DFT results

r2SCAN run on MoSi₂ (molybdenum disilicide) in I4/mmm, free-standing 0.78 nm thick (001) film, 6 atomic layers, Si termination top and bottom, bulk-truncated d12(Si–Mo) = 1.29 Å, ordered F adatoms (9.7 nm⁻²) on the top face only finished: electronic density of states D(EF) per atom of the conducting material = 0.378 states/(eV atom)
PBEsol on rescaled r²SCAN geometries run on Pd₂Si (palladium silicide) in P6̄2m, free-standing 0.47 nm diameter [2-1-10] nanowire, 8-atom Pd₅Si₃ repeat unit (remark: partly reconstructed from the ideal cut; functionals differ widely on its moments; another spin state competes) finished: g(EF), electronic density of states per atom at the Fermi level = 0.864 states/(eV atom)
r²SCAN on PBEsol geometries run on TiSi₂ (titanium disilicide) in Fddd, antisite disorder, S_LRO = 0.89, versus 1 for the ordered crystal and 0 for random site occupancy finished: g(EF), electronic density of states per atom at the Fermi level = 0.40 states/(eV atom), per-atom energy increase over the pristine crystal = 0.113 eV/atom
r²SCAN on PBEsol geometries run on WSi₂ (tungsten disilicide) in I4/mmm, randomly placed B atoms on Si sites, 5.8 defects per 100 lattice sites, i.e. 9% of the Si sublattice finished: g(EF), electronic density of states per atom at the Fermi level = 0.26 states/(eV atom)
r2SCAN run on TiAl (titanium aluminide) in P4/mmm, free-standing 0.42 nm thick (110) film, 3 atomic layers thick, Al-terminated on both sides, indices refer to the four-atom unit cell finished: g(EF), electronic density of states per atom at the Fermi level = 0.510 states/(eV atom)
r²SCAN on PBEsol geometries run on TaC (tantalum carbide) in Fm3̄m, randomly placed N atoms on C sites, 5.8 defects per 100 lattice sites, i.e. 12% of the C sublattice finished: g(EF), electronic density of states per atom at the Fermi level = 0.30 states/(eV atom)
LDA on PBEsol geometries run on NiSi (nickel monosilicide) in Pnma, randomly placed Ni vacancies, 6.2 defects per 100 lattice sites, i.e. 12% of the Ni sublattice (remark: a cell changed shape, which a film might not allow) finished: g(EF), electronic density of states per atom at the Fermi level = 0.28 states/(eV atom)
PBEsol on rescaled r²SCAN geometries run on Ru (ruthenium) in P6₃/mmc, free-standing 1.07 nm thick (0001) film, thickness: 5 atomic layers, adsorbate: F (ordered, top side only), coverage: 7.9 atoms/nm² finished: electronic density of states D(EF) per atom of the conducting material = 1.03 states/(eV atom)
PBEsol run on Ru₂Si in Pnma, antisite disorder, S_LRO = 0.74, versus 1 for the ordered crystal and 0 for random site occupancy finished: g(EF), electronic density of states per atom at the Fermi level = 0.68 states/(eV atom), per-atom energy increase over the pristine crystal = 0.104 eV/atom
r²SCAN on PBEsol geometries run on AlIr in Pm3̄m, randomly placed interstitial H atoms, 11.8 defects per 100 lattice sites (remark: a cell changed shape, which a film might not allow; not fully relaxed) finished: g(EF), electronic density of states per atom at the Fermi level = 0.21 states/(eV atom)
PBEsol on rescaled r²SCAN geometries run on Ir in Fm-3m, free-standing 0.65 nm diameter [100] nanowire, 9 atoms per repeat (remark: functionals differ widely on its moments; its moments gain little, and may vanish with more k-points) finished: g(EF), electronic density of states per atom at the Fermi level = 1.99 states/(eV atom)
RPBE on rescaled r²SCAN geometries run on MoP in P-6m2, free-standing 0.44 nm diameter [10-10] nanowire, 6 atoms per repeat, as Mo3P3 (remark: partly reconstructed from the ideal cut) finished: g(EF), electronic density of states per atom at the Fermi level = 0.450 states/(eV atom)
r²SCAN on PBEsol geometries run on W₅Si₃ (pentatungsten trisilicide) in I4/mcm, randomly placed W vacancies, 6.2 defects per 100 lattice sites, i.e. 10% of the W sublattice finished: g(EF), electronic density of states per atom at the Fermi level = 0.46 states/(eV atom)
PBEsol run on CuAl in C2/m, randomly placed Al atoms on Cu sites, 6.0 per 100 lattice sites, or 12% of the Cu sites finished: g(EF), electronic density of states per atom at the Fermi level = 0.25 states/(eV atom)
r2SCAN run on RuAl (ruthenium aluminide) in Pm3̄m, free-standing 1.47 nm diameter [100] nanowire, 38-atom Al₁₉Ru₁₉ repeat unit (remark: magnetic here, unlike the bulk, perhaps spuriously; functionals differ widely on its moments) finished: g(EF), electronic density of states per atom at the Fermi level = 0.684 states/(eV atom)
PBEsol run on NiSi₂ (nickel disilicide) in Fm3̄m, randomly placed interstitial N atoms, 12.1 defects per 100 lattice sites (remark: not fully relaxed) finished: g(EF), electronic density of states per atom at the Fermi level = 0.24 states/(eV atom)
PBEsol on rescaled r²SCAN geometries run on CoSi₂ (cobalt disilicide) in Fm3̄m, free-standing 0.75 nm thick (110) film, thickness: 4 atomic layers, adsorbate: N (ordered, top side only), coverage: 5 atoms/nm² finished: electronic density of states D(EF) per atom of the conducting material = 0.563 states/(eV atom)
RPBE on rescaled r²SCAN geometries run on Ag (silver) in Fm3̄m, free-standing 4.03 nm thick (111) film, 17 monolayers finished: g(EF), electronic density of states per atom at the Fermi level = 0.280 states/(eV atom)
r2SCAN run on Rh in Fm-3m, free-standing 0.76 nm thick (100) film, 4 atomic layers, with 6.9 F atoms/nm² adsorbed in an ordered layer on the top face (remark: magnetic here, unlike the bulk, perhaps spuriously; functionals differ widely on its moments) finished: electronic density of states D(EF) per atom of the conducting material = 1.54 states/(eV atom)
LDA on PBEsol geometries run on HfN (hafnium nitride) in Fm3̄m, randomly placed B atoms on N sites, 2.9 defects per 100 lattice sites, i.e. 6% of the N sublattice finished: g(EF), electronic density of states per atom at the Fermi level = 0.31 states/(eV atom)
r2SCAN run on CoSi (cobalt monosilicide) in P2₁3, free-standing 0.55 nm diameter [110] nanowire, 14-atom Co₇Si₇ repeat unit (remark: partly reconstructed from the ideal cut; magnetic here, unlike the bulk, perhaps spuriously) finished: smearing-broadened DOS(EF) for an in-gap Fermi level = 0.0470 states/(eV atom)
PBEsol on rescaled r²SCAN geometries run on TaP (tantalum phosphide) in I4₁md, free-standing 0.41 nm diameter [110] nanowire, 4-atom Ta₂P₂ repeat unit finished: g(EF), electronic density of states per atom at the Fermi level = 0.549 states/(eV atom)
PBEsol on rescaled r²SCAN geometries run on Ta (tantalum) in Im3̄m, free-standing 0.65 nm diameter [100] nanowire, periodic cell containing 6 atoms finished: g(EF), electronic density of states per atom at the Fermi level = 1.33 states/(eV atom)
r²SCAN on PBEsol geometries run on RhAl (rhodium aluminide) in Pm3̄m, randomly placed interstitial N atoms, 6.1 defects per 100 lattice sites (remark: a cell changed shape, which a film might not allow; not fully relaxed) finished: g(EF), electronic density of states per atom at the Fermi level = 0.31 states/(eV atom)